Q: What does HSE06 give for potassium lithium cadmium sulfide (KLiCdS2) (space group P3m1, no. 156)?
A: The calculated E_g^dir is 2.728 eV.

Q: What does PBEsol give for the Zr-Ta-Nb compound ZrTa3Nb4 (space group P4/mmm, no. 123)?
A: The formation energy is 0.0 eV atom⁻¹.

Q: What does r2SCAN+SOC give for HgZnSe2 (space group Cm) (at 1 GPa)?
A: The calculated VBM–CBM gap is 0.3 eV.

Q: What does LDA give for the Pd-Cd compound PdCd (space group Pmma, no. 51)?
A: The DOS within ~0.4 eV of E_F is 0.324 states/eV per atom.

Q: What does rVV10 give for ZrTiSe4 (space group P2/m) (-3% biaxial strain in the (100) plane)?
A: The a is 6.230 angstrom, the b lattice parameter is 3.596 angstrom, the c lattice constant is 6.232 angstrom, the density is 5.410 g/cm^3, the avg. NN distance r_NN is 2.606 angstrom and the minimum distance from Zr to its nearest neighbors is 2.675 angstrom.

Task: estimate the r²SCAN result for VCrB2 (space group Amm2).
Answer: a 2.926 angstrom, b lattice parameter 2.971 angstrom, c lattice constant 7.890 angstrom, density 6.030 g/cm^3, avg. NN distance r_NN 1.980 angstrom and minimum distance from V to its nearest neighbors 2.189 angstrom

Task: estimate the PBEsol+DMFT result for Ni2 O4 Si1 (space group Fd-3m, no. 227) (+1.6% biaxial strain parallel to (110), zero out-of-plane strain).
Answer: calculated VBM–CBM gap 5.6 eV

Task: estimate the optB88-vdW result for YSc2InN4 (space group I-4m2) (-2.4% biaxial strain in the (001) plane, other dimensions held).
Answer: calculated VBM–CBM gap 0.7 eV

Q: What does HSE06 give for As1 Ge1 Sb3 Si1 Zn2 (space group P1, no. 1)?
A: The formation energy is -0.1 eV atom⁻¹.

Task: estimate the r2SCAN+D3(BJ)+SOC result for F1 N2 Sr2 (space group C2/c, no. 15).
Answer: volume 18 Å^3/atom

Task: estimate the ωB97X result for Al4 N1 P3 (space group P-4m2, no. 115) (at the lattice parameters of Ga4NP3).
Answer: calculated E_g^dir 6.461 eV

Task: estimate the PBEsol result for O4 Te1 Zn1 (space group P2/c, no. 13) ((010) in-plane biaxial strain of +3.6%).
Answer: strain-induced change in total energy 22.02 meV atom⁻¹ and mean in-plane stress σ_∥ (positive = tensile) 8.447 GPa